First-principles data

one He atom on free-standing graphene with a 21.8° tilt boundary of pentagons and heptagons by transition-state theory on RPBE-D3(0) on r²SCAN+rVV10 geometries (remark: not checked against measurements; rough, by a factor of ten or more; no tunnelling) → log10 of the permeation rate per pore in s⁻¹ from the gas at 1 bar and 25 °C -92.7, log10 of the permeation rate per pore in s⁻¹ from the gas at 1 bar and 400 °C -37.5
single neon atom on a pristine suspended single-layer 1H-MoS2 membrane by transition-state theory on rev-vdW-DF2 on r²SCAN+rVV10 geometries (remark: not checked against measurements; rough, by a factor of ten or more; no tunnelling) → log10 of the permeation rate per pore in s⁻¹ from the gas at 1 bar and 25 °C -131.0, log10 of the permeation rate per pore in s⁻¹ from the gas at 1 bar and 400 °C -54.8
one Kr atom on free-standing graphene with a ten-atom hole (two fused rings) whose 8 rim atoms each carry one H by transition-state theory on HSE06-D3(BJ) on r²SCAN+rVV10 geometries (remark: not checked against measurements; rough, by a factor of ten or more; no tunnelling) → log10 of the permeation rate per pore in s⁻¹ from the gas at 1 bar and 25 °C -3.2, log10 of the permeation rate per pore in s⁻¹ from the gas at 1 bar and 400 °C 2.1
one HCl molecule on free-standing graphene with a six-atom hole (one ring) whose 6 rim atoms are replaced by O by transition-state theory on r²SCAN+rVV10 (remark: not checked against measurements; rough, by a factor of ten or more; no tunnelling) → log10 of the permeation rate per pore in s⁻¹ from the gas at 1 bar and 25 °C -3.9, decadic logarithm of the pre-exponential factor for sheet penetration (s⁻¹ per opening, free-gas reference at 1 bar, 25 °C) 3.9, log10 of the permeation rate per pore in s⁻¹ from the gas at 1 bar and 400 °C 1.1, decadic logarithm of the pre-exponential factor for sheet penetration (s⁻¹ per opening, free-gas reference at 1 bar, 400 °C) 4.5
one Xe atom on free-standing monolayer h-BN with a ten-atom hole (two fused rings) whose 8 rim atoms each carry one H, the relaxed defect's two sides differ, and one is called the upper by transition-state theory on r²SCAN+rVV10 (remark: not checked against measurements; rough, by a factor of ten or more; no tunnelling) → log10 of the permeation rate per pore in s⁻¹ from the gas at 1 bar and 25 °C -4.3, decadic logarithm of the pre-exponential factor for sheet penetration (s⁻¹ per opening, free-gas reference at 1 bar, 25 °C) 5.8, log10 of the permeation rate per pore in s⁻¹ from the gas at 1 bar and 400 °C 1.5, decadic logarithm of the pre-exponential factor for sheet penetration (s⁻¹ per opening, free-gas reference at 1 bar, 400 °C) 6.0
single fluorine atom on a pristine suspended single-layer 1H-WS2 membrane by transition-state theory on r²SCAN+rVV10 (remark: not checked against measurements; the atom probably desorbs more easily than it passes; rough, by a factor of ten or more; no tunnelling) → decimal logarithm of the 25 °C crossing rate in s⁻¹ over the through-sheet barrier from the as-landed state -48.5, log10 of the prefactor for crossing the barrier through the sheet in s⁻¹ (from where it lands, 25 °C) 11.4, decimal logarithm of the 400 °C crossing rate in s⁻¹ over the through-sheet barrier from the as-landed state -15.1, log10 of the prefactor for crossing the barrier through the sheet in s⁻¹ (from where it lands, 400 °C) 11.4
one HCl molecule on free-standing pristine hexagonal bilayer SiO2 by transition-state theory on rev-vdW-DF2 on r²SCAN+rVV10 geometries (remark: not checked against measurements; rough, by a factor of ten or more; no tunnelling) → log10 of the permeation rate per pore in s⁻¹ from the gas at 1 bar and 25 °C -19.7, log10 of the permeation rate per pore in s⁻¹ from the gas at 1 bar and 400 °C -5.9
one Br atom + free-standing SV graphene (one C vacancy) by transition-state theory on r²SCAN+rVV10 (remark: not checked against measurements; the atom probably desorbs more easily than it passes; rough, by a factor of ten or more; no tunnelling) → decimal logarithm of the 25 °C crossing rate in s⁻¹ over the through-sheet barrier from the as-landed state -80.2, log10 of the prefactor for crossing the barrier through the sheet in s⁻¹ (from where it lands, 25 °C) 11.6, decimal logarithm of the 400 °C crossing rate in s⁻¹ over the through-sheet barrier from the as-landed state -29.0, log10 of the prefactor for crossing the barrier through the sheet in s⁻¹ (from where it lands, 400 °C) 11.7
one Cl atom + free-standing SV graphene (one C vacancy) by transition-state theory on rev-vdW-DF2 on r²SCAN+rVV10 geometries (remark: not checked against measurements; the atom probably desorbs more easily than it passes; rough, by a factor of ten or more; no tunnelling) → decimal logarithm of the 25 °C crossing rate in s⁻¹ over the through-sheet barrier from the as-landed state -59.9, decimal logarithm of the 400 °C crossing rate in s⁻¹ over the through-sheet barrier from the as-landed state -19.8
one Ar atom on freestanding O-doped porous graphene (one C₆ ring removed, O substituting for the 6 rim atoms) by transition-state theory on rev-vdW-DF2 on r²SCAN+rVV10 geometries (remark: not checked against measurements; rough, by a factor of ten or more; no tunnelling) → log10 of the permeation rate per pore in s⁻¹ from the gas at 1 bar and 25 °C -1.0, log10 of the permeation rate per pore in s⁻¹ from the gas at 1 bar and 400 °C 3.1
one N2 molecule on free-standing monolayer h-BN with a ten-atom hole (two fused rings) whose 8 rim atoms each carry one H, the relaxed defect's two sides differ, and one is called the upper by transition-state theory on rev-vdW-DF2 on r²SCAN+rVV10 geometries (remark: not checked against measurements; rough, by a factor of ten or more; no tunnelling) → log10 of the permeation rate per pore in s⁻¹ from the gas at 1 bar and 25 °C 3.2, log10 of the permeation rate per pore in s⁻¹ from the gas at 1 bar and 400 °C 5.2
isolated Se atom on suspended monolayer h-BN with one B monovacancy by transition-state theory on rev-vdW-DF2 on r²SCAN+rVV10 geometries (remark: not checked against measurements; only between two bound sites, not for getting free; leaving the opening costs more; rough, by a factor of ten or more; no tunnelling) → decimal logarithm of the 25 °C crossing rate in s⁻¹ over the through-sheet barrier from the as-landed state -44.3, decimal logarithm of the 400 °C crossing rate in s⁻¹ over the through-sheet barrier from the as-landed state -12.6
one Kr atom on free-standing monolayer h-BN with a ten-atom hole (two fused rings) whose 8 rim atoms each carry one H, the relaxed defect's two sides differ, and one is called the upper by transition-state theory on RPBE-D3(0) on r²SCAN+rVV10 geometries (remark: not checked against measurements; rough, by a factor of ten or more; no tunnelling) → log10 of the permeation rate per pore in s⁻¹ from the gas at 1 bar and 25 °C 4.3, log10 of the permeation rate per pore in s⁻¹ from the gas at 1 bar and 400 °C 5.4
one Ne atom on free-standing monolayer 1T-HfS2 with one S vacancy in the upper face by transition-state theory on RPBE-D3(0) on r²SCAN+rVV10 geometries (remark: not checked against measurements; rough, by a factor of ten or more; no tunnelling) → log10 of the permeation rate per pore in s⁻¹ from the gas at 1 bar and 25 °C -59.2, log10 of the permeation rate per pore in s⁻¹ from the gas at 1 bar and 400 °C -22.8
individual Ne atom on a suspended, defect-free single-layer h-BN membrane by transition-state theory on r²SCAN+rVV10 (remark: not checked against measurements; bonds of the sheet break open; rough, by a factor of ten or more; no tunnelling) → log10 of the permeation rate per pore in s⁻¹ from the gas at 1 bar and 25 °C -197.4, decadic logarithm of the pre-exponential factor for sheet penetration (s⁻¹ per opening, free-gas reference at 1 bar, 25 °C) 5.3, log10 of the permeation rate per pore in s⁻¹ from the gas at 1 bar and 400 °C -84.1, decadic logarithm of the pre-exponential factor for sheet penetration (s⁻¹ per opening, free-gas reference at 1 bar, 400 °C) 5.6
one S atom on freestanding O-doped porous graphene (one C₆ ring removed, O substituting for the 6 rim atoms) by transition-state theory on r²SCAN+rVV10 (remark: not checked against measurements; assumes that the spin changes freely; rough, by a factor of ten or more; no tunnelling) → decimal logarithm of the 25 °C crossing rate in s⁻¹ over the through-sheet barrier from the as-landed state -17.1, log10 of the prefactor for crossing the barrier through the sheet in s⁻¹ (from where it lands, 25 °C) 13.5, decimal logarithm of the 400 °C crossing rate in s⁻¹ over the through-sheet barrier from the as-landed state -0.2, log10 of the prefactor for crossing the barrier through the sheet in s⁻¹ (from where it lands, 400 °C) 13.4
isolated Ar atom on suspended monolayer h-BN with one N monovacancy, the relaxed defect's two sides differ, and one is called the upper by transition-state theory on HSE06-D3(BJ) on r²SCAN+rVV10 geometries (remark: not checked against measurements; rough, by a factor of ten or more; no tunnelling) → log10 of the permeation rate per pore in s⁻¹ from the gas at 1 bar and 25 °C -142.0, log10 of the permeation rate per pore in s⁻¹ from the gas at 1 bar and 400 °C -59.7
single helium atom on a pristine suspended single-layer 1H-WS2 membrane by transition-state theory on rev-vdW-DF2 on r²SCAN+rVV10 geometries (remark: not checked against measurements; rough, by a factor of ten or more; no tunnelling) → log10 of the permeation rate per pore in s⁻¹ from the gas at 1 bar and 25 °C -92.8, log10 of the permeation rate per pore in s⁻¹ from the gas at 1 bar and 400 °C -37.5
one He atom on pristine 2D SiO2 (freestanding hexagonal bilayer) by transition-state theory on rev-vdW-DF2 on r²SCAN+rVV10 geometries (remark: not checked against measurements; rough, by a factor of ten or more; no tunnelling) → log10 of the permeation rate per pore in s⁻¹ from the gas at 1 bar and 25 °C 5.2, log10 of the permeation rate per pore in s⁻¹ from the gas at 1 bar and 400 °C 6.4
one Ar atom on free-standing monolayer 1H-MoS2 with one Mo vacancy by transition-state theory on r²SCAN+rVV10 (remark: not checked against measurements; a lower site may be missing; rough, by a factor of ten or more; no tunnelling) → log10 of the permeation rate per pore in s⁻¹ from the gas at 1 bar and 25 °C -65.3, decadic logarithm of the pre-exponential factor for sheet penetration (s⁻¹ per opening, free-gas reference at 1 bar, 25 °C) 5.7, log10 of the permeation rate per pore in s⁻¹ from the gas at 1 bar and 400 °C -25.5, decadic logarithm of the pre-exponential factor for sheet penetration (s⁻¹ per opening, free-gas reference at 1 bar, 400 °C) 5.9
individual O atom on a suspended, defect-free single-layer h-BN membrane by transition-state theory on r²SCAN+rVV10 (remark: not checked against measurements; bonds of the sheet break open; the atom probably desorbs more easily than it passes; rough, by a factor of ten or more; no tunnelling) → decimal logarithm of the 25 °C crossing rate in s⁻¹ over the through-sheet barrier from the as-landed state -50.1, log10 of the prefactor for crossing the barrier through the sheet in s⁻¹ (from where it lands, 25 °C) 12.7, decimal logarithm of the 400 °C crossing rate in s⁻¹ over the through-sheet barrier from the as-landed state -14.9, log10 of the prefactor for crossing the barrier through the sheet in s⁻¹ (from where it lands, 400 °C) 12.9
one Ne atom on free-standing pristine graphene by transition-state theory on rev-vdW-DF2 on r²SCAN+rVV10 geometries (remark: not checked against measurements; bonds of the sheet break open; rough, by a factor of ten or more; no tunnelling) → log10 of the permeation rate per pore in s⁻¹ from the gas at 1 bar and 25 °C -249.9, log10 of the permeation rate per pore in s⁻¹ from the gas at 1 bar and 400 °C -107.4
one Br atom on free-standing monolayer h-BN with a four-atom hole (one N and its three neighbours) whose 6 rim atoms are replaced by O by transition-state theory on r²SCAN+rVV10 (remark: not checked against measurements; the atom probably desorbs more easily than it passes; rough, by a factor of ten or more; no tunnelling) → decimal logarithm of the 25 °C crossing rate in s⁻¹ over the through-sheet barrier from the as-landed state -17.7, log10 of the prefactor for crossing the barrier through the sheet in s⁻¹ (from where it lands, 25 °C) 11.2, decimal logarithm of the 400 °C crossing rate in s⁻¹ over the through-sheet barrier from the as-landed state -1.6, log10 of the prefactor for crossing the barrier through the sheet in s⁻¹ (from where it lands, 400 °C) 11.2
one He atom on free-standing monolayer h-BN with a triangular nine-atom hole (six B and three N) whose 9 rim atoms each carry one H by transition-state theory on RPBE-D3(0) on r²SCAN+rVV10 geometries (remark: not checked against measurements; rough, by a factor of ten or more; no tunnelling) → log10 of the permeation rate per pore in s⁻¹ from the gas at 1 bar and 25 °C 8.5, log10 of the permeation rate per pore in s⁻¹ from the gas at 1 bar and 400 °C 8.3